Simulation summary

With r2SCAN meta-GGA, we obtain for thorium protactinium oxide (ThPa3O8) (R-3m, rhombohedral) an average interband ε₂ between 800 and 2500 nm of 8.8.

Calculations on intermetallic ScPd6Cu (P4/mmm, tetragonal) with r2SCAN meta-GGA yield an average interband ε₂ between 800 and 2500 nm of 39.

Calculations on intermetallic Sc4NiZn2Ga (R-3m, rhombohedral) with r2SCAN meta-GGA yield an average interband ε₂ between 800 and 2500 nm of 19.

Calculations on intermetallic LaAu11Al (C2/m, monoclinic) with r2SCAN meta-GGA yield an average interband ε₂ between 800 and 2500 nm of 52.

Calculations on YPd8In2 (C2/m) with r2SCAN meta-GGA yield an average interband ε₂ between 800 and 2500 nm of 41.

Calculations on intermetallic Fe2Co3Al (Cmmm, orthorhombic) with r2SCAN meta-GGA yield an average interband ε₂ between 800 and 2500 nm of 17.

Calculations on scandium zirconium carbide (Sc2ZrC2) (R-3m, rhombohedral) with r2SCAN meta-GGA yield an average interband ε₂ between 800 and 2500 nm of 14.

With r2SCAN meta-GGA, we obtain for YPd2 (P6/mmm) an average interband ε₂ between 800 and 2500 nm of 13.

With r2SCAN meta-GGA, we obtain for intermetallic Sc2AuAl2 (P4/mbm, tetragonal) an average interband ε₂ between 800 and 2500 nm of 28.

Calculations on Pd4AgZn5 (P4/mmm) with r2SCAN meta-GGA yield an average interband ε₂ between 800 and 2500 nm of 19.

Calculations on intermetallic Sr7La (Fm-3m, cubic) with r2SCAN meta-GGA yield an average interband ε₂ between 800 and 2500 nm of 24.

With r2SCAN meta-GGA, we obtain for intermetallic Pd6Zn5 (Immm, orthorhombic) an average interband ε₂ between 800 and 2500 nm of 34.

With r2SCAN meta-GGA, we obtain for Ru2SmCP (Cmcm, orthorhombic) an average interband ε₂ between 800 and 2500 nm of 30.

Calculations on intermetallic Y4RuZn3 (Pmmm, orthorhombic) with r2SCAN meta-GGA yield an average interband ε₂ between 800 and 2500 nm of 24.

Calculations on intermetallic CaY5Zn6 (Cmmm, orthorhombic) with r2SCAN meta-GGA yield an average interband ε₂ between 800 and 2500 nm of 17.

Calculations on CoNi (C2/m) with r2SCAN meta-GGA yield an average interband ε₂ between 800 and 2500 nm of 35.